Calculated properties

1. hexagonal Ag$_{2}$V$_{3}$S$_{6}$Te (P-62m): SG4 (remark: doubtful: it includes the strain energy of another functional's geometry) E$_{form}$ -0.78 eV atom⁻¹
2. monoclinic ordered In$_{0.5}$Ga$_{0.5}$S$_{0.75}$Se$_{0.25}$ (Cm): LDA E$_{form}$ -0.64 eV atom⁻¹